compound, space group, case, method, remark, result
Ba3Cr2O8, R-3m, +1.5% biaxial strain in the (10-10) plane, r2SCAN, -, mean biaxial stress (tension positive) 1.705 GPa
orthorhombic ordered Mg0.5Cd0.5B2, No. 47, -, r2SCAN, -, R at 589 nm 66.88 %; extinction coefficient k at 589 nm 3.084; optical constant n at 193 nm 2.704
orthorhombic Ag2Cu4Pt, No. 44, +3.6% strain applied along the [100] axis, r2SCAN, -, DOS within ~0.2 eV of E_F 0.297 states/eV per atom; ΔE vs. the undeformed cell 4.048 meV per atom; uniaxial normal stress (compression negative) 1.902 GPa
C32H26P2O4, P-1, -, r2SCAN+D3(BJ), doubtful, direction-averaged hole mass m_h (harmonic mean) 7.312 mₑ